Simulation summary

Formula & Case & Method & Remark & Energy of formation from 4 perovskite SrHfO$_{3}$ plus 1 rock-salt SrO [meV per formula unit] \\
\hline
RP Sr$_{5}$Hf$_{4}$O$_{13}$ & stress-free & r²SCAN+rVV10 & not checked against measurements & 109.5 \\